First-principles data

| compound | space group | system | functional | remark | result |
|---|---|---|---|---|---|
| LiSc2Ni | P4/mmm | on the lattice of MgSc2Ni | GGA-PBEsol | - | electronic DOS in a window of about ±0.2 eV centered on the Fermi energy 0.904 states/eV per atom; mean Fermi speed 2.833 10⁵ m/s |
| PbTi2ZrO6 | Fm-3m | at 8 GPa | WC | doubtful | electronic DOS in a window of about ±0.2 eV centered on the Fermi energy 0.407 states/eV per atom; largest local spin magnetic moment μ$_{spin}$ 0.883 μB |
| Zn-Ta-Ni compound ZnTaNi$_2$ | P4/mmm, #123 | constrained to the MgTaNi$_2$ lattice | r²SCAN | - | electronic DOS in a window of about ±0.2 eV centered on the Fermi energy 0.701 states/eV per atom; mean Fermi speed 3.583 10⁵ m/s |
| Y-Pd-Al compound YPdAl$_5$ | P4/mmm, #123 | -0.5% uniaxial strain parallel to [100] | r2SCAN+D3(BJ)-ATM | - | electronic DOS in a window of about ±0.2 eV centered on the Fermi energy 0.284 states/eV per atom; ΔE vs. the undeformed cell 0.270 meV atom⁻¹; uniaxial stress (tension positive) -0.984 GPa |
| Y$_4$SbTe$_3$S | Cm, #8 | - | HSE | - | electronic DOS in a window of about ±0.2 eV centered on the Fermi energy 0.221 states/eV per atom |
| RhNiP (rhodium nickel phosphide) | P4/nmm, #129 | - | LDA | - | electronic DOS in a window of about ±0.2 eV centered on the Fermi energy 0.131 states/eV per atom; shear modulus (VRH average) 100.5 GPa; Young's modulus (Voigt–Reuss–Hill average) 268.6 GPa; C11 353.1 GPa; C12 220.0 GPa; C13 211.4 GPa |
| cubic perovskite BaNiO3 | Pm-3m | on the lattice of SrNiO3 | GGA-PBEsol | - | electronic DOS in a window of about ±0.2 eV centered on the Fermi energy 0.961 states/eV per atom; largest local spin magnetic moment μ$_{spin}$ 0.611 μB |
| trigonal barium disilicide | - | -1.6% uniaxial strain parallel to [11$\bar{2}$0] | HSE | - | electronic DOS in a window of about ±0.2 eV centered on the Fermi energy 0.207 states/eV per atom; mean Fermi speed 6.703 10⁵ m/s |
| Ta-W-Co compound Ta$_2$W$_2$Co | I4/mmm, #139 | constrained to the Ta$_2$W$_2$Ru lattice | r2SCAN+rVV10 | - | electronic DOS in a window of about ±0.2 eV centered on the Fermi energy 0.470 states/eV per atom; spin polarisation near the Fermi level 45.95 %; largest local spin magnetic moment μ$_{spin}$ 1.711 μB |
| Hf$_2$NbS$_3$Te$_3$ | P3m1, #156 | - | LAK | - | electronic DOS in a window of about ±0.2 eV centered on the Fermi energy 0.478 states/eV per atom |
| beta-tungsten monoboride | Cmcm, #63 | +1.6% uniaxial deformation along [010], cell otherwise fixed | HSE | - | electronic DOS in a window of about ±0.2 eV centered on the Fermi energy 0.330 states/eV per atom; mean Fermi speed 7.892 10⁵ m/s; ΔE vs. the undeformed cell 4.673 meV atom⁻¹; uniaxial stress (tension positive) 8.926 GPa |
| Cd$_3$N$_2$ (cadmium nitride) | R$\bar{3}$c, #167 | - | HSE | - | electronic DOS in a window of about ±0.2 eV centered on the Fermi energy 0.076 states/eV per atom |
| Sr-Co-Ag compound Sr$_4$CoAg$_3$ | R$\bar{3}$m, #166 | - | optB86b-vdW | not the ground state | electronic DOS in a window of about ±0.2 eV centered on the Fermi energy 1.100 states/eV per atom; spin polarisation near the Fermi level -37.64 %; largest local spin magnetic moment μ$_{spin}$ 1.364 μB |
| MnPtGa2 | P4/mmm | - | LDA | not the ground state | electronic DOS in a window of about ±0.2 eV centered on the Fermi energy 0.557 states/eV per atom; mean Fermi speed 3.720 10⁵ m/s; spin polarisation near the Fermi level -41.38 %; largest local spin magnetic moment μ$_{spin}$ 2.277 μB |
| UAgSi (uranium silver silicide) | P6$_3$/mmc, #194 | - | WC | - | electronic DOS in a window of about ±0.2 eV centered on the Fermi energy 1.331 states/eV per atom; spin polarisation near the Fermi level 26.48 %; largest local spin magnetic moment μ$_{spin}$ 1.920 μB |
| BaMoSe3 | P63/mmc | - | MS1 | - | electronic DOS in a window of about ±0.2 eV centered on the Fermi energy 0.392 states/eV per atom; spin polarisation near the Fermi level 65.98 %; largest local spin magnetic moment μ$_{spin}$ 1.369 μB |